Crystal; Space group; Case; Theory; Remark; Result
lone rhenium atom on a free-standing one-layer 1T-SnS₂ membrane with two S vacancies, one in each face and as near each other as possible; -; -; rev-vdW-DF2 on r2SCAN+rVV10 geometries; the same calculation in r2SCAN+rVV10 missed its lab check; energy at the most stable site relative to an adatom on the pristine sheet -0.94 eV
ordered GeSe₀.₇₅S₀.₂₅; P-1; As(Ge), an ordered alloy, on the 2i site with 1 S + 2 Se neighbours at a mean 2.53 Å, in the growth that favours it most, with chemical potentials relative to the elements of -0.16 eV for As and 0 eV for Ge; r2SCAN+rVV10 with HSE06 band edges; not checked against measurements; "formation energy E_f of the defect with charge +1 for a Fermi level at the top of the valence band 0.34 eV; formation energy E_f of the defect with charge 0 for a Fermi level at the top of the valence band 1.38 eV; formation energy E_f of the defect with charge -1 for a Fermi level at the top of the valence band 2.10 eV; E_form (EF at midgap) 1.07 eV"
an isolated pair of neutral As and W atoms; -; lowest electronic state found, spin-unrestricted; scalar-relativistic r2SCAN; -; "⟨S²⟩ at 1.4 Å 3.77; ⟨S²⟩ at 1.5 Å 3.76; ⟨S²⟩ at 1.6 Å 3.77; ⟨S²⟩ at 1.8 Å 3.79; ⟨S²⟩ at 2 Å 3.86; ⟨S²⟩ at 2.2 Å 4.12"
one Sb atom on a free-standing trigonal-prismatic (1H) MoTe₂ monolayer lacking one Te atom in the upper face and the Te atom directly beneath it; -; -; rev-vdW-DF2 on r2SCAN+rVV10 geometries; the same calculation in r2SCAN+rVV10 missed its lab check; "E_sheet + E_free atom − E_sheet+atom at the most stable site 3.26 eV; ΔETS for atom permeation, referenced to the gas-phase atom -2.85 eV; energy at the most stable site relative to an adatom on the pristine sheet -2.69 eV; relative energy of the pass-through transition state (zero: adatom on pristine sheet) -2.27 eV"
SiCl₄ adsorbate on Co(0001); -; -; detailed balance with unit sticking on r2SCAN+rVV10//rev-vdW-DF2; the same calculation in rev-vdW-DF2 missed its lab check on binding energies; "lg(k_des/s⁻¹) at T = 200 °C 10.5; lg(k_des/s⁻¹) at T = 300 °C 11.3; lg(k_des/s⁻¹) at T = 400 °C 11.8"
t-ZrO₂ (101) slab in vacuum (P42/nmc, 5 cation layers); -; planes indexed using lattice constants 3.6, 3.6, 5.2 Å, after adsorption of 3 NH₃ on each face of the 45 Å² cell; r2SCAN+rVV10; "not checked against measurements; it may have no barrier to the lower form; only metastable"; "tensile (+) or compressive (−) surface stress along the cell's 7.19 Å axis 0.08 N/m; surface stress perpendicular to the 7.19 Å cell edge (tensile positive) -1.39 N/m; absolute off-diagonal component of the surface stress tensor, with one axis along the 7.19 Å cell edge 0.87 N/m"
amorphous InZnO_x (In/Zn = 1/3); -; "Zn atom (bonded to 4 O; 3.73 Å from the defect) at interstitial H (charge -1; as a hydroxyl; nearest metals Zn at 2.2 Å, Zn at 2.3 Å, In at 2.5 Å, In at 2.6 Å and In at 2.6 Å)"; HSE06 on r2SCAN geometries; "such values missed their lab check; a learned potential made the glass; it may ionize in a larger cell; metals trap two of the electrons, and in HSE06 such forms are almost never as stable as charge +1; includes a lasting rearrangement of the glass"; zinc-67 quadrupolar coupling C_Q 20.7 MHz
Al-substituted rutile TiO₂ (16-f.u. supercell, 2 Al_Ti, 1 oxygen vacancy); -; lowest arrangement found, (001) film at -2% biaxial strain, space group Fmm2; r2SCAN+rVV10; "not checked against measurements; the rutile cell can't hold a distortion that may lower it"; "average length of the bonds to aluminum 1.888 Å; smallest nearest-neighbor distance around Al 1.866 Å; effective number of neighbours coordinating aluminum 6; maximum displacement d_max of Al from its ideal site 0.06 Å; average length of the bonds to titanium 1.927 Å; smallest nearest-neighbor distance around Ti 1.752 Å"
gas-phase negative ion formation via e⁻ + TaClBr₄ → TaBr₄⁻ + Cl; -; -; B2GP-PLYP-D3(BJ)//ωB97X-D3(BJ); not checked against measurements; thermodynamic threshold energy at 0 K 1.69 eV
clean ruthenium (0001) surface; -; "reaction Hf(NEtMe)4 → Hf(NEtMe)3* + NEtMe* (Hf(NEtMe)4 = tetrakis(ethylmethylamido)hafnium) at a full inhibitor layer of bis(dimethylamino)dimethylsilane (bound by SiMe2(NMe2)2 → SiC6H17N2* + ½ H2; 1.9 per nm²), cell footprint 1.57 nm²"; optB88-vdW//r2SCAN+rVV10; "not checked against measurements; an unconfirmed saddle; the inhibitors move aside, over an unknown barrier"; "TS energy relative to separated reactants 2.22 eV; Ea from the adsorbed state 3.27 eV; ETS(inhibited) − ETS(uninhibited), each at its best site 4.53 eV"
TiN(111), with a full layer of O in the places of the next N, and H on one O in three; -; "F atom (in F4S, which has no bond to the surface; bonded to S; one of 2 alike) of reacted SF6 (split into F4S (with no bond to the surface) and 2 × F (on Ti)), coverage 1.08 per nm²"; r2SCAN on r2SCAN+rVV10 geometries; "an idealized termination; other products may be lower"; "ground-state partial charge on F from Bader analysis -0.66 e; highest minus lowest initial-state F 1s core-level shift (CLS) among like atoms 0.09 eV"
aqueous [Ni(NO3)(H2O)5]⁺; -; "octahedral, triplet, ligand bound by 1 O; ligand, in any protonation state: nitrate"; ωB97M-V/SMD//B3LYP-D4 with no outer waters; -; "highest occupied MO energy -10.445 eV; LUMO energy (may be a diffuse state) 0.474 eV; Gibbs energy of solvation in a continuum solvent -369.9 kJ mol⁻¹; dipole moment in the center-of-mass frame 14.17 D"
amorphous InGaZnO₄ with a low mass density of 4.75 g cm⁻³; -; "O atom (bonded to 1 In and 2 Ga; 3.51 Å from the defect) at interstitial H (charge +1; as a hydroxyl; nearest metals Ga at 2.4 Å, Zn at 2.6 Å, Ga at 3.2 Å, In at 3.2 Å and Ga at 3.4 Å)"; r2SCAN; "such values missed their lab check; a learned potential made the glass; includes a lasting rearrangement of the glass"; "¹⁷O C_Q 4.87 MHz; EFG asymmetry parameter η 0.42"
amorphous indium gallium zinc oxide with an atomic ratio of In:Ga:Zn = 5:1:3; -; "In atom (bonded to 5 O; to 6 O without the defect; 2.47 Å from the defect) at an O vacancy (charge +2; the missing O was bonded to 3 In and 1 Zn; nearest metals Zn at 2.1 Å, In at 2.5 Å, In at 2.8 Å, In at 2.9 Å and Zn at 3.2 Å)"; r2SCAN; "such values missed their lab check, which had only other elements; a learned potential made the glass; includes a lasting rearrangement of the glass"; "¹¹⁵In quadrupole coupling C_Q (eQV_zz/h) 215 MHz; EFG asymmetry parameter η 0.57"
Al₂O₃(0001) (α phase, clean surface); -; "surface O atom (bonded to 4 Al; level with the adsorbate-free surface's top heavy atom) beside reacted NF3 (split into NO (with O from the slab, with no bond to the surface) and 3 × F (on Al)), surface concentration Γ = 0.73 nm⁻²"; PBEsol ΔSCF on r2SCAN+rVV10 geometries; "its lab check passed, but had no case like this; other products may be lower"; "O 1s core-level binding energy (CLBE, from the surface's pre-adsorption vacuum level, aligned to one measured peak) 536.75 eV; O 1s binding energy shift relative to the substrate peak 1.28 eV"
SiH₃I_ad → SiH₃_ad + I_ad on RhSi(011) (MnP-type, Si-terminated, axes b < a < c); -; -; optB88-vdW//rev-vdW-DF2; "the same calculation in rev-vdW-DF2 missed its lab check; a pose with a barely broken bond is lower; no saddle was found on the path"; proposed-path barrier height above the adsorbed initial state 0.14 eV
beryllium-doped HfO₂, monoclinic P21/c polymorph, 9.38% cation-site substitution, 4.69% of O sites vacant as compensation; -; relaxed lattice parameters and positions (zero stress), one Hf₂₉Be₃O₆₁ SQS, no configurational averaging; r2SCAN+rVV10; -; "mean atomic charge of Be from Bader analysis 1.76 e; mean atomic charge of Hf from Bader analysis 2.72 e; mean atomic charge of O from Bader analysis -1.38 e"
gas-phase dissociative ionization e⁻ + SnH3(tBu) → SnH3⁺ + tBu + 2 e⁻; -; -; ωB97M-V//ωB97X-D3(BJ); not checked against measurements; thermodynamic threshold energy at 0 K 10.05 eV
gaseous RuO2F⁺; -; triplet, cation of: fluorodioxoruthenium; ωB97X-D3(BJ); a ground state's spin is unsure; "center-to-ligand d_min(Ru–O) 1.612 Å; longest Ru–O distance from the central atom to a ligand 1.643 Å; Ru–F separation 1.791 Å; narrowest F–Ru–O angle 115 degrees; widest angle at ruthenium between Ru–F and Ru–O bonds 126 degrees; ∠O–Ru–O 120 degrees"
NiSi; Pnma; free-standing 0.17 nm thick (010) film, 1 atomic layer; r2SCAN; "as cut, the layer is separate chains rather than a bonded sheet; partly reconstructed from the ideal cut"; electronic density of states at the Fermi energy, N(EF) 0.561 states/(eV atom)
the gas-phase ion-pair formation e⁻ + CI2 → CI⁺ + I⁻ + e⁻; -; -; B2GP-PLYP-D3(BJ)//ωB97X-D3(BJ); not checked against measurements; thermodynamic threshold energy at 0 K 7.63 eV
ScAl7N8; Cm; Ge on Al's site, an ordered alloy, on the 2a site with 4 N neighbours at a mean 1.91 Å; DD-RSH-CAM; this method missed its lab check; "E(+/-) - E_VBM 5.02 eV; E_CBM - E(+/-) 1.00 eV"
alpha-AlF₃; R-3c; Clᵢ; HSE06; "a lower state may be missing; the carriers may be the host's own; a charge may not be stable; the guest may have taken a host atom's site; this method missed its lab check"; highest stable charge state 3 e
cleavage of the TaCl₄–CF₃ bond in gas-phase Ta(CF₃)Cl₄; -; -; PBE0-D3(BJ)//ωB97X-D3(BJ); not checked against measurements; bond dissociation energy (BDE) at 0 K 2.00 eV
the gas-phase reaction HfCl2(NMe2)2 → HfCl(NMe2)2 + Cl; -; -; a collision-limit estimate on ωB97M(2)//PBE0-D3(BJ); not checked against measurements; "log10 of an upper bound on the high-pressure rate constant in s⁻¹ at 200 °C -41.7; log10 of an upper bound on the high-pressure rate constant in s⁻¹ at 300 °C -31.5; log10 of an upper bound on the high-pressure rate constant in s⁻¹ at 400 °C -24.3"
amorphous GaZnO_x (Ga/Zn = 1/5); -; "Ga atom (bonded to 4 O; 3.76 Å from the defect) at an O vacancy (charge 0; the missing O was bonded to 1 Ga and 2 Zn; nearest metals Ga at 1.6 Å, Zn at 1.7 Å, Zn at 2.4 Å, Zn at 2.8 Å and Zn at 2.8 Å)"; r2SCAN; "not checked against measurements; a learned potential made the glass; with the core hole its sign may differ"; "initial-state Ga 1s core-level binding energy shift relative to the Ga average in the defect-free film -0.29 eV; defect-induced initial-state shift in the Ga 1s binding energy of the same atom 0.14 eV"
reaction TaF₃Cl₂(g) → TaF₃Cl(g) + Cl(g); -; -; B2GP-PLYP-D3(BJ)//ωB97X-D3(BJ); not checked against measurements; bond dissociation energy (BDE) at 0 K 4.22 eV
monoclinic HfO₂; -; V(O)–Nb(Hf), O site, CN = 3 (Hf), d_avg = 2.08 Å, M = 1 μB (q = -2), 2 μB (q = -3), metastable at q = -2; r2SCAN; "the spin is unsure; such values missed their lab check"; "E_rel (q = -2, from the q = -3 geometry) 0.66 eV; S (q = -2, from the q = -3 geometry) 22; effective phonon frequency ħΩ for charge state -2 in the -2/-3 configuration coordinate diagram 20 meV; effective phonon frequency ħΩ for charge state -3 in the -2/-3 configuration coordinate diagram 23 meV"
methylated amorphous SiO₂ with 2.8 × 10¹⁴ Si-CH₃/cm² and 1.4 × 10¹⁴ OH/cm² (SiOCH model); -; "(1-ethyl-1,4-cyclohexadiene)(ethylbenzene)ruthenium adsorbed on a full inhibitor layer of acetic acid (bound by AcOH + OH* → C2H3O2* + H2O; 0.7 per nm²), cell footprint 1.45 nm²"; HSE06-D3(BJ)//r2SCAN+rVV10; "not checked against measurements; crowded by its periodic images; one patch of a glass that a learned potential made; the slab may have a lower form"; ΔE_ads for the molecularly adsorbed state (negative = stable) -0.91 eV
hexagonal close-packed Ti; -; Nᵢ, lowest-energy structure on the migration pathway; PBEsol; this method missed its lab check; defect relaxation volume 4.8 Å^3
dissociation of adsorbed NH₂ into adsorbed NH and H on the Co/Si-terminated CoSi(100) surface; -; -; rev-vdW-DF2; -; "transition-state N–H bond length for the bond being broken 1.54 Å; ν‡ (magnitude of the imaginary frequency, fixed slab) 1005 cm-1; net charge on the adsorbate at the saddle point (Bader partitioning) -0.97 e; ZPE correction to Ea,fwd -0.19 eV"
adsorbate-free GaN(10-10); -; "etch step *NH + HF(g) → F (on 1 Ga) + *NH-H (HF splitting its H-F bond; once the site has reacted with 1 HF), computational cell spanning 0.99 nm² in the surface plane"; HSE06-D3(BJ)//r2SCAN+rVV10; not checked against measurements; "adsorption energy ΔE_ads of the unreacted species (more negative = more strongly bound) -1.11 eV; reaction energy from separated reactants to product -1.34 eV"